DFT results

Task: estimate the LAK on r2SCAN geometries result for an In atom (bonded to 6 O at 2.12 to 2.44 Å) in amorphous InGaZnO4 (cooled at 270 K/ps) (defect-free, quenched sample 4) (remark: such values missed their lab check, which had only other elements; a learned potential made the glass).
Answer: ¹¹⁵In quadrupole coupling C_Q (eQV_zz/h) 218 MHz